Computed values

Task: estimate the DFT-r2SCAN result for a neutral Te antisite on the Se site (site 2 of 3) in ordered GeS0.125Se0.375Te0.5 (Pm) (32-atom cell).
Answer: theoretical widest DOS gap near the Fermi level EF 0.479 eV and theoretical energy gap between occupied and unoccupied states 0.479 eV